DFT results

PET-OMat-S (machine-learned potential) run on ZrO2 (space group P42/nmc), +1% uniaxial strain along [110] finished: energy relative to the unstrained structure = 1.352 meV/atom, uniaxial stress (tension positive) = 3.782 GPa
WC run on ordered InCl₀.₅Br₀.₅, two-dimensional crystal, isotropic in-plane strain of +2% finished: electron effective mass m* = 0.34 m_e
PBEsol run on hexagonal Mg₂ScSe₃F (space group P6̄m2), (0001)-plane biaxial strain: +1.5% finished: total (electronic + ionic) dielectric constant = 25.5
PBE run on monoclinic ordered Hf₀.₇₅Zr₀.₂₅Se₂ (space group C2/m) (remark: doubtful: it includes the strain energy of another functional's geometry) finished: formation energy per atom = -1.17 eV atom⁻¹
BKS (force field) run on coesite (SiO₂), (001)-plane biaxial strain: +0.75% finished: energy relative to the unstrained structure = 0.914 meV/atom, mean biaxial stress (tension positive) = 1.718 GPa
EAM (force field) run on Ti2Ta (space group P3m1) finished: lowest optical phonon frequency at Γ (imaginary shown as negative) = 50.78 cm⁻¹
PET-OMat-S (machine-learned potential) run on rhombohedral CuSbS₂ (space group R3m) finished: lowest optical phonon frequency at Γ (imaginary shown as negative) = 26.70 cm⁻¹
PET-OMat-S (machine-learned potential) run on tetragonal Al₃Co (space group P4/mmm), (001)-plane biaxial strain: +2.4% finished: lowest optical phonon frequency at Γ (imaginary shown as negative) = 85.36 cm⁻¹
GW (G₀W₀@PBE) run on ScGaN2 (space group R-3m) finished: calculated band-gap energy = 2.61 eV
PBEsol run on tetragonal Ir₂RuSi₆ (space group I4/mmm) finished: V/N = 15.2 Å³/atom
MACE-MPA-0 (machine-learned potential) run on trigonal AlScYN₃ (space group P3m1) finished: V/N = 11.6 Å³/atom
r2SCAN run on tetragonal VTaO₅ (space group I4mm), lattice parameters set to TaNbO₅ values finished: calculated band-gap energy = 0.31 eV